DFT results

* SiMe4 adsorbed on bare monoclinic HfO2(001), molecular adsorption, coverage 0.95 nm⁻²: r2SCAN+rVV10 (remark: the surface is metastable, as it has a lower form) adsorption-induced deformation energy of the surface 0.13 eV, molecular deformation energy on adsorption 0.08 eV, interaction energy of the deformed adsorbate and surface -0.88 eV, ΔE_c,nl on adsorption (nonlocal dispersion term) -0.36 eV
* adsorption of CF4 on fluorinated anatase TiO2(101) bearing 5.2 terminal and 5.2 bridging F per nm², molecular adsorption, coverage 0.86 nm⁻²: r2SCAN+rVV10 adsorption-induced deformation energy of the surface 0.00 eV, molecular deformation energy on adsorption 0.00 eV, interaction energy of the deformed adsorbate and surface -0.24 eV, ΔE_c,nl on adsorption (nonlocal dispersion term) -0.16 eV, change in zero-point energy upon adsorption 0.01 eV, highest normal-mode wavenumber of the adsorbate in the harmonic approximation 1243 1/cm
* aniline adsorbed on hydroxylated monoclinic ZrO2(-111), with 2.3 terminal OH, 2.3 bridging OH and 2.3 H2O per nm², coverage 0.75 per nm², intact: r2SCAN+rVV10 adsorption-induced deformation energy of the surface 0.23 eV, molecular deformation energy on adsorption 0.03 eV, interaction energy of the deformed adsorbate and surface -1.60 eV, ΔE_c,nl on adsorption (nonlocal dispersion term) -0.44 eV